Calculations on the Sc$_{\mathrm{Si}}$-F$_{\mathrm{i}}$ complex in 4H-SiC (4H polytype, charge +1, spin 1/2, on the quasi-cubic site of Si, about Cs symmetry, nucleus: C with 3 Si at 1.86 to 1.88 Å and 1 Sc at 2.17 Å, with the most spin) with HSE yield a ¹³C Fermi contact term a of 65.0 MHz, a ¹³C anisotropic hyperfine parameter b (A∥ = a + 2b) of 55.9 MHz, a site spin magnetisation (Voronoi-cell integration) of 0.586 electrons, a s-orbital spin population in the atom's PAW sphere of 0.020 electrons and a l = 1 component of the spin population in the atom's PAW sphere of 0.317 electrons.

Calculations on GaAs (F-43m) with Tl on 6.25% of the Ga sites (1.4×10²¹ cm⁻³) (periodic array of neutral dopants, at the undoped r2SCAN lattice, no spin-orbit coupling) with HSE06 on r²SCAN geometries (remark: this method missed its lab check) yield a calculated bandgap shift upon doping, measured between the host-like band edges of -0.078 eV.

Calculations on the reaction of [WO$_2$(C$_6$H$_4$O$_2$)(OH)(H$_2$O)]⁻ with C$_6$H$_6$O$_2$ in water to give [WO(C$_6$H$_4$O$_2$)$_2$(OH)]⁻ and 2 H$_2$O (ligand, in any protonation state: catecholate) with PBE0-D3(BJ)/SMD//B3LYP-D4 with no outer waters (remark: not checked against measurements, and ωB97M-V/SMD's mean absolute error on binding constants is 9.3 log units) yield a log10(K$_{eq}$) at T = 25 °C of 2.3.

Calculations on the Se$_{\mathrm{Si}}$-Zn$_{\mathrm{Si}}$ complex in Si (spin magnetic moments of 1 and 0 μB in charge states +1 and 0, respectively) with HISS (remark: the carrier changes its orbital on the way; from an extrapolated curve; such barriers missed their lab check, and real ones can be far lower) yield a classical barrier to electron trapping by the defect in charge state +1, from configuration-coordinate curves of 1.35 eV and an E$_b$,p (classical, CC diagram, q = 0 before capture) of 0.00 eV.

With r²SCAN+rVV10, we obtain for Mo at the Rh(111)/bilayer graphene coincidence interface (0.81 nm² per solute atom, 13:16 coincidence of surface unit cells, 13.9° in-plane rotation, strain in graphene of -1.6% and -1.6%) (remark: not checked against measurements; an idealized interface, with no sites tried inside the graphene; the host has moments that may be an artifact) a solute segregation energy to the free Rh fracture surface relative to a substitutional site in bulk Rh (negative if bound) of -0.37 eV.

With r²SCAN+rVV10//rev-vdW-DF2, we obtain for [CH3][N]1[Si]2[N]([CH3])[C]12[CH3] adsorbed on Ni(111) (remark: the same calculation in rev-vdW-DF2 missed its lab check) a formation energy relative to CH$_4$(g), NH$_3$(g), SiH$_4$(g) and H$_2$(g) of 2.67 eV.

Calculations on a C atom (in C11H20O2; bonded to H and 2 C) of reacted 2,2,6,6-tetramethyl-3,5-heptanedione (enol) (inserted into a surface Si-N bond) on amorphous Si$_3$N$_4$ surface with 4.3 NH$_2$ and 4.3 NH groups per nm² (adsorbate coverage of 0.43 per nm²) with r²SCAN ΔSCF on r²SCAN+rVV10 geometries (remark: its lab check passed, but had no case like this; one small patch, and a learned potential made the glass; the surface is metastable, as it has a lower form; other products may be lower) yield a C 1s core-level binding energy (CLBE, from the surface's pre-adsorption vacuum level, aligned to one measured peak) of 287.96 eV.

Calculations on the reaction Zr* + 2 Zn(CH3)2(g) → [2 Zn in Zr's place]* + Zr(CH3)4(g) at a top Zr atom (originally bonded to 6 O) on clean m-ZrO$_2$($\bar{1}$11) (1.33 nm^2 surface supercell) with HSE06-D3(BJ)//r²SCAN+rVV10 (remark: not checked against measurements) yield a ΔE$_{conv}$ of 4.77 eV.

Calculations on the ligand transfer F* + AlCl(CH3)2 → CH3* + AlFCl(CH3), which hands CH3 to a top Al atom (originally bonded to 2 O and 2 F; already with 2 CH3 in place of as many F) on fluorinated alpha-Al$_2$O$_3$(0001), 10.2 F/nm² (1.37 nm^2 surface supercell) with ωB97M-V//r²SCAN+rVV10 (remark: not checked against measurements; a state may be metastable; the starting surface has a lower form) yield a ΔE$_{rxn}$ (separated reactants → separated products, lowest-energy surface configuration found) of 1.31 eV.

Calculations on the Sn$_{\mathrm{Hf}}$-W$_{\mathrm{Hf}}$ complex in monoclinic HfO$_2$ (charge -2, spin 1, about C1 symmetry, nucleus: Hf with 7 O at 2.04 to 2.24 Å, 3.39 Å from the atom with the most spin) with HSE (remark: hardly checked against measurements for such a metal; the isotropic part lacks core polarization) yield a smallest-magnitude principal value of the ¹⁷⁷Hf hyperfine tensor of 8.52 MHz, a hafnium-177 hyperfine interaction tensor eigenvalue with the middle absolute value of 8.98 MHz and a ¹⁷⁷Hf A-tensor eigenvalue of largest magnitude of 9.53 MHz.

Calculations on the oxidation by aqueous ClO⁻ of the Si-Si back bond of SiF-Si at a corner of an H-capped Si10 cluster ((111) model) (microsolvated by 3 additional H2O, c(etchant) = 1 mol/L, oxidation in multiple steps) with r²SCAN-D4/SMD//B3LYP-D4 (remark: this method missed its lab check) yield a G(reactant complex) − G(separated reactants) at 25 °C of 36.9 kJ mol⁻¹, a ΔG(INT) vs. separated reactants (adduct, 25 °C) of 12.7 kJ mol⁻¹, a Gibbs energy of the second transition state relative to the separated reactants (Si-O forms, Si-Si breaks and O-Cl breaks, 25 °C) of 7.2 kJ/mol and a free energy of the product complex with respect to the isolated reactants at 25 °C of -435.7 kJ mol⁻¹.

Calculations on gaseous Fe(C4H6) (name: (butadiene)iron) with binary-encounter-Bethe (BEB) theory on G0W0 levels//ωB97X-D3(BJ) (remark: not checked against measurements) yield an electron-impact ionization rate constant (Maxwellian EEDF, T$_e$ = 2 eV) of 1.1e-15 m³/s, an electron-impact ionization rate constant (Maxwellian EEDF, T$_e$ = 3 eV) of 5.7e-15 m³/s, an electron-impact ionization rate constant (Maxwellian EEDF, T$_e$ = 5 eV) of 2.7e-14 m³/s and an electron-impact ionization rate constant (Maxwellian EEDF, T$_e$ = 10 eV) of 1.2e-13 m³/s.

Calculations on an ordered alloy with W on 1 of 16 Mo sites in Mo (Im-3m) (neutral Mo15W cell of symmetry Pm-3m, in tension along [100], other stresses relaxed) with r²SCAN yield a strain perpendicular to both the pulling direction and [010] at 15% axial extension of -4.1 %.

Calculations on one impact of a neutral 25 eV Ar atom on GaN(0001) with three Cl for every four top Ga atoms (incidence angle 0° from the normal, aiming point displaced 0.1 Å from the centre of the widest gap between the outermost atoms, closest approach of the incident line 0.89 Å to Ga 0.1 Å down and 0.96 Å to N 0.7 Å down from the top, substrate temperature 0 K, depths taken below the uppermost host atom, with negative values above it) with r²SCAN molecular dynamics (remark: one trajectory, not a mean) yield an increase in potential energy at t = 40.8 fs of 12.57 eV, an increase in potential energy at t = 42.7 fs of 12.30 eV, an increase in potential energy at t = 77.6 fs of 13.44 eV, an increase in potential energy at t = 116.9 fs of 16.43 eV, an increase in potential energy at t = 155.8 fs of 13.27 eV and an increase in potential energy at t = 195.1 fs of 9.50 eV.

With r²SCAN with HSE06 band edges, we obtain for the Li$_{\mathrm{i}}$ defect in Al$_3$YN$_4$ (No. 8) (chemically ordered alloy) (remark: a lower state may be missing) a maximum stable charge state of 1 e and a lowest stable charge state q of 0.00 e.

With GGA-PBEsol, we obtain for the band of the antisymmetric deformation of CH3 bonded to C (4 modes per cell) at the reacting site after the step O-AlMe(OiPr)* + H2O → O-Al(OH)(OiPr)* + CH4 (earlier: AlMe2(OiPr) monomer binds at O-H and loses Me as CH4) on amorphous InGaZnO$_4$ with 6.9 OH/nm² (supercell cross-section 1.2 nm²) (remark: not checked against measurements; one small patch, and a learned potential made the glass; the product may have lower forms) an infrared band strength per cell for out-of-plane polarisation of 7.5 km/mol.

With HSE06 ΔSCF on r²SCAN geometries, we obtain for Mg on Ga's site next to S on O's site in beta-Ga2O3 (C2/m) (charge +1, on the Ga site with 6 O at 1.94 to 2.07 Å and the O site with 3 Ga at 1.84 to 1.94 Å, atom: O with 1 S at 1.70 Å and 2 Ga at 1.96 to 2.18 Å, 1.7 Å from the defect) (remark: such values missed their lab check) a ΔE$_B$(O 1s) relative to the same site in the perfect lattice of 2.32 eV and an O 1s core-level shift with respect to the site-averaged pristine bulk value of 2.09 eV.

Calculations on the reaction In(OH)* + F* + H2O(g) → In(OH)2* + HF(g) at a top In atom (originally bonded to 3 O and 3 F) on fluorinated (111) surface of cubic bixbyite In$_2$O$_3$, 3.4 F atoms/nm² (1.78 nm^2 surface supercell) with ωB97M-V//r²SCAN+rVV10 (remark: not checked against measurements) yield a reaction energy of the ligand's uptake of 0.18 eV.

Calculations on an O atom (bonded to 3 Al at 1.73 to 1.90 Å; 2.2 Å from the defect's centre; 2.4 Å into the amorphous Al2O3 from the interface) at an O vacancy (charge 0; 1.9 Å into the amorphous Al2O3 from the interface) in a stack of amorphous Al2O3 on bixbyite In2O3(001) with PBEsol ΔSCF on HSE06 geometries (remark: atoms' shifts narrowly missed their lab check; one small model of the interface) yield an O 1s core-level shift relative to the same atom in the defect-free structure of -0.12 eV, an O 1s chemical shift due to initial-state effects, relative to the same atom in the defect-free system of 0.24 eV and a core-hole screening contribution to the O 1s shift with respect to the same atom in the absence of the defect of -0.36 eV.

With r²SCAN, we obtain for Al$_2$Pt (No. 225) (fluorite phase, compressive loading parallel to [100], uniaxial stress condition) (remark: past the first instability in r2SCAN) a d(Al–Al) of the most stretched bond at a compressive strain of 12% of 3.085 Å, a d(Al–Al) of the most stretched bond at a compressive strain of 14% of 3.106 Å, a d(Al–Al) of the most stretched bond at a compressive strain of 16% of 3.130 Å, a d(Al–Al) of the most stretched bond at a compressive strain of 18% of 3.157 Å, a d(Al–Al) of the most stretched bond at a compressive strain of 20% of 3.186 Å and a d(Al–Al) of the most stretched bond at a compressive strain of 22% of 3.210 Å.

With r²SCAN on HSE06 geometries, we obtain for the Sc$_{\mathrm{Al}}$-Ti$_{\mathrm{Al}}$ complex in AlN (charge 0, spin 1/2, about Cs symmetry, nucleus: Al with 4 N at 1.88 to 1.91 Å, 3.02 Å from the atom with the most spin) (remark: the isotropic part lacks core polarization) a ²⁷Al isotropic hyperfine coupling constant of 29.6 MHz and an axial part b of the aluminum-27 hyperfine interaction (A∥ = A$_{iso}$ + 2b) of 1.18 MHz.

Calculations on a C atom (in a molecule with no bond to the surface; bonded to H, O and C) of intact adsorbed benzaldehyde on Ru(0001)-(1×1)-H with H in all fcc hollows (adsorbate coverage of 0.99 per nm²) with RPBE ΔSCF on r²SCAN+rVV10 geometries (remark: its lab check passed, but had no case like this; a charge-transfer final state, so the main line may lie higher) yield a binding energy of the C 1s photoemission line (zero at the Fermi level, calibrated using one measured line) of 285.55 eV.

Calculations on an O vacancy near the interface of HfSiO4 on Si(001) (7.4 Å into the amorphous HfSiO4 from interface 2, the lower (001) face of Si against HfSiO4, at a site bonded to 1 Hf + 1 Si) with HSE (remark: one site in one model; a metastable level; this method missed its lab check) yield an E(+1/0) − E$_V$, with E$_V$ of Si of 0.04 eV, a CTL (+1/0) depth below the Si CBM of 1.08 eV, a thermodynamic transition level ε(+1/0) relative to the valence band maximum of amorphous HfSiO$_4$ of 3.19 eV and a CTL (+1/0) depth below the a-HfSiO$_4$ CBM of 2.71 eV.

With r²SCAN, we obtain for Mg at the coincidence boundary between Cu (111) and hexagonal wurtzite AlN (000$\bar{1}$) terminated by N (solute replacing Cu, d = 0.6 Å from the interface plane, solute density 1/0.72 nm⁻², coincidence cell 13:9, twist 13.9°, ε(AlN) = -2.2%, -2.2%) (remark: not checked against measurements; an idealized interface, with no sites tried inside the AlN; the cell's two interfaces act on each other across the thin layer) an E$_{seg}$ relative to a substitutional site in bulk Cu (negative if bound) of -1.54 eV.

With transition-state theory on r²SCAN+rVV10 with PBEsol's prefactor, we obtain for an isolated Ta adatom on Ti(0001) under 3% biaxial compressive strain (remark: not checked against measurements; the clean slab's structure differs between functionals; only a scale, as the barrier is under 3 kT) a surface-diffusion hop rate per path, lowest-barrier direction, 25 °C of 8.4e+11 s⁻¹, a surface-diffusion hop rate per path, lowest-barrier direction, 100 °C of 8.7e+11 s⁻¹, a surface-diffusion hop rate per path, lowest-barrier direction, 250 °C of 9e+11 s⁻¹ and a surface-diffusion hop rate per path, lowest-barrier direction, 400 °C of 9.2e+11 s⁻¹.

Calculations on Cu at the coincidence boundary between Mo (110) and hexagonal wurtzite AlN (000$\bar{1}$) terminated by N (solute coverage 1 atom per 0.84 nm², 6:5 coincidence cell, 19.5° rotation, AlN strained 1.4% and -0.6%) with r²SCAN (remark: not checked against measurements; an idealized interface, with no sites tried inside the AlN; includes a transfer of charge that parted faces wouldn't have) yield an E$_{seg}$,FS (solute, bulk Mo substitutional site to AlN fracture surface, negative if bound) of -1.29 eV.

With HSE06 on r²SCAN geometries, we obtain for an O atom (bonded to 2 In and 1 Ga; 3.96 Å from the defect) at interstitial H (charge -1; as a hydroxyl; nearest metals Zn at 2.4 Å, Zn at 2.4 Å, Zn at 2.4 Å, Ga at 2.6 Å and In at 2.7 Å) in amorphous oxide with a metal composition of In:Ga:Zn = 1:3:2 (remark: such values missed their lab check; a learned potential made the glass; metals trap two of the electrons, and in HSE06 such forms are almost never as stable as charge +1; includes a lasting rearrangement of the glass) a ¹⁷O quadrupolar coupling constant C_Q of 4.17 MHz.

With LAK on r²SCAN geometries, we obtain for an In atom (bonded to 6 O; 2.79 Å from the defect) at interstitial H (charge -1; as a hydroxyl; nearest metals Zn at 2.5 Å, In at 2.8 Å, Zn at 2.9 Å, Zn at 3.1 Å and In at 3.1 Å) in non-crystalline In-Zn oxide of metal composition In:Zn = 1:2 (remark: such values missed their lab check, which had only other elements; a learned potential made the glass; it may ionize in a larger cell; metals trap two of the electrons, and in HSE06 such forms are almost never as stable as charge +1) a ¹¹⁵In NMR quadrupolar coupling parameter C_Q of -186 MHz.

With HSE06 on r²SCAN+rVV10 geometries, we obtain for magnesium and tantalum co-doped GaN, hexagonal BN-like polymorph with planarity enforced, 8.33% and 4.17% of cation sites respectively (zero pressure, one Ga$_{42}$Mg$_4$Ta$_2$N$_{48}$ SQS) (remark: not checked against measurements) an energy above the wurtzite phase of 393.4 meV per formula unit.

Calculations on the reaction Si-O + HBr → Si-Br + H-O of one molecule with one Si-O bond in a-SiO$_2$ (1 OH per 6 Si, Si$_{36}$O$_{75}$H$_6$ supercell) (one typical bond, r = 1.61 Å, θ(Si–O–Si) = 170°, nearest neighbors of attacked Si: 4 O, of leaving O: 2 Si) with PBE0-D3(BJ) on r²SCAN+rVV10 geometries (remark: the same calculation in r2SCAN+rVV10 missed its lab check on reaction energies; the glass is a bond-switching model; the attacked bond doesn't fully break) yield a ΔE$_r$ with respect to the isolated gas molecule and the empty glass host (exothermic if < 0) of 1.27 eV.

Calculations on aqueous Zr-O scission with H$_3$PO$_4$ as the etching species (Zr(OH)$_3$-OZr(OH)$_3$ cluster for ZrO$_2$) (3 addl. explicit H2O, 1 M etchant, alt. path (not lowest found), ligand association at the metal first) with LC-ωPBE-D3(BJ)/SMD//B3LYP-D4 (remark: this method missed its lab check; the metal has fewer neighbors than in many solids, so may react far more easily than its film; the metal may hold too few waters; ωB97M-V's barriers on metals are below measured ones; forms with a further bridge, which can be much lower, were left out) yield a Gibbs free energy of activation ΔG‡ at 25 °C for the greatest climb from the reactants or any previously reached minimum of 58.3 kJ mol⁻¹.

Calculations on the Be$_{\mathrm{C}}$-Sn$_{\mathrm{C}}$ complex in C (No. 227) (charge -1, spin 1/2, about C3v symmetry, nucleus: C with 4 C at 1.54 Å, 3.95 Å from the atom with the most spin) with PBEsol on HSE06 geometries yield a ¹³C Fermi contact term a of 22.0 MHz, a ¹³C anisotropic hyperfine parameter b (A∥ = a + 2b) of 0.21 MHz and a site spin magnetisation (Voronoi-cell integration) of 0.004 electrons.